Computed values

a-In–Ga–Zn–O with cation ratio In:Ga:Zn = 3:2:1, 11 O atoms (those within 4 Å of the defect) at an O vacancy (charge +2; the missing O was bonded to 1 Ga and 3 Zn; nearest metals Zn at 2.4 Å, Zn at 2.5 Å, Zn at 2.6 Å, Ga at 2.7 Å and In at 3.1 Å)
functional: DFT (r2SCAN)
remark: not checked against measurements; a learned potential made the glass; without the cell's charged background, about 0.2 eV higher per unit of positive charge
mean O 1s ΔBE (initial state, same atoms, defective minus defect-free): 0.15 eV

zincite (zinc(II) oxide), Cu–Mg complex (Cu(Zn)–Mg(Zn)), charge 0, spin 1/2, about C1 symmetry, nucleus: Cu with 4 O at 1.89 to 2.04 Å, part of the defect and with the most spin
functional: PBEsol on HSE06 geometries
remark: not checked against measurements
⁶³Cu NQCC (eQV_zz/h): -93.4 MHz